LAK on r²SCAN geometries run on InGaZnO4 with an amorphous structure, Ga atom (bonded to 5 O; 3.86 Å from the defect) at an O vacancy holding two H (charge +2; as one H on metal and a hydroxyl; the missing O was bonded to 1 In, 1 Ga and 1 Zn; nearest metals Ga at 1.8 Å, In at 2.4 Å, Zn at 2.5 Å, Zn at 3.0 Å and Ga at 3.6 Å) (remark: such values missed their lab check; a learned potential made the glass) finished: ⁷¹Ga NMR quadrupolar coupling parameter C_Q = -16.5 MHz